Computed values

Formula  Space group  System  Theory  Remark  Result
L12 PtAu3  Pm-3m  -  r2SCAN  -  volume per atom 17 Å3/atom
MgNbOsGa  No. 216  -  PBEsol  -  bulk elastic modulus 182 GPa
Nb5Ga3  -  film, in (101) orientation,, about 11 Å thick, with W for the outermost Nb  r2SCAN  -  mean density of states in a window of roughly ±0.2 eV centred on EF 0.777 states/eV per atom
Ni2CuAgInSn  Amm2  -  LDA  doubtful: it includes the strain energy of another functional's geometry  formation energy referenced to the Amm2 phases of Ni2CuAgIn2 and Ni2CuAgSn2 -21.40 meV/atom
Au3Ag3Al2  P-62m  (10-10) surface, 12.5 Å film  EAM (force field)  -  specific surface energy 1.0 J/m^2
Sc8PdCu2  C2/m  neutral Cu vacancy, 33-atom cell, from the pure elements  PET-OMat-S (machine-learned potential)  -  formation energy E_f 1.3 eV
Fe2PtNi4  No. 8  (0 1 0) surface plane, 3.9 Å film  HSE06  doubtful: it includes the strain energy of another functional's geometry  specific surface energy 1.9 J/m^2
Y6ZnGeN8  P-42m  neutral N vacancy (next to 1 Ge), 32-atom cell  r2SCAN  -  total spin magnetic moment of the cell 1 Bohr magnetons; max. atomic spin moment ms 0.071 Bohr magnetons
Sr2In3Bi2  No. 12  (1 0 0) surface plane, 16.8 Å film  MS1  doubtful: it includes the strain energy of another functional's geometry  specific surface energy 0.4 J/m^2
V8Ru  I4/mmm  -  HISS  -  theoretical E_gap 0.0 eV
YLuGe2O7  C2  -  r2SCAN  -  CBM effective mass 0.43 m₀
Sc2IrCo  No. 225  -  PBEsol  -  heat of formation -0.7 eV per atom
NaAg2TlSe2  No. 164  (11-20) surface plane, 8.9 Å film  SevenNet-0 (machine-learned potential)  -  specific surface energy 0.2 J/m^2
In2Ga5P3Sb4  No. 8  substitutional nitrogen on the phosphorus site (next to 4 In), 1 in 9  r2SCAN  -  substitutional energy 1.4 eV
KAuBr3  No. 12  (1 0 0) surface plane, 5.4 Å film  r2SCAN  -  ionization potential (IP) 5.7 eV
MgHg3Se4  No. 121  substitutional gallium on the mercury site (site 1 of 2), 1 in 12  AM05  -  theoretical HOMO-LUMO gap 0.000 eV
YCr6Ge6  P6/mmm  (10-11) surface, 3.9 Å film  HSE06  doubtful: it includes the strain energy of another functional's geometry  specific surface energy 1.7 J/m^2
Mn2AlSi  No. 123  (1 1 0) surface plane, 8.1 Å film  MS-PBEl  doubtful: it includes the strain energy of another functional's geometry  specific surface energy 1.4 J/m^2
La3Rh2In3  No. 12  (0 1 0) surface plane, 7.2 Å film  HSEsol  -  mean density of states in a window of roughly ±0.2 eV centred on EF 0.579 states/eV per atom
Ru2Ni3PtAl6  No. 123  substitutional germanium on the aluminum site (site 1 of 3), 4.17% Ge  WC  -  mean density of states in a window of roughly ±0.4 eV centred on EF 0.393 states/eV per atom
YCu4  No. 139  substitutional lutetium on the yttrium site, 25% Lu  HSE06  -  mean density of states in a window of roughly ±0.4 eV centred on EF 0.366 states/eV per atom
GdLa2O3  No. 164  -  SevenNet-l3i5 (machine-learned potential)  without LO-TO splitting  maximum zone-center phonon frequency (no LO-TO splitting) 429 cm^-1
Ba2SrCa  F-43m  (110) surface, 13.3 Å film  r2SCAN  -  specific surface energy 0.4 J/m^2
Sr6S5Se  C2/m  (010) surface, 12.7 Å film  PBEsol  -  specific surface energy 0.9 J/m^2
CoCu3Sn6  No. 14  (0 0 1) surface plane, 18.2 Å film  LDA  doubtful: it includes the strain energy of another functional's geometry  specific surface energy 1.0 J/m^2
WRh7  No. 225  neutral boron in an interstitial position, 32-atom cell, Rh-rich  BLYP  doubtful: it includes the strain energy of another functional's geometry  formation energy E_f 1.1 eV
Ti4Ru5Sn  No. 123  -  HSE06  -  theoretical E_gap 0.0 eV
Ge6SiC  No. 160  (11-20) surface plane, 5.7 Å film  HSE06  -  E_vac − EF 4.8 eV
BiIn2Sb3Te9  No. 1  neutral fluorine in an interstitial position, 30-atom cell  rVV10  -  max. displacement of host atoms 1.024 angstrom
Sr4NiO6  No. 167  neutral nickel-site vacancy, 44-atom cell  r2SCAN+rVV10  -  total spin magnetic moment of the cell 4 Bohr magnetons; max. atomic spin moment ms 0.519 Bohr magnetons
Ir5Ge7  No. 107  neutral germanium-site vacancy (5-fold site), 36-atom cell  SG4  -  mean density of states in a window of roughly ±0.4 eV centred on EF 0.367 states/eV per atom
LuPtAl  No. 62  (0 1 0) surface plane, 8.7 Å film  HSEsol+SOC  -  mean density of states in a window of roughly ±0.2 eV centred on EF 0.407 states/eV per atom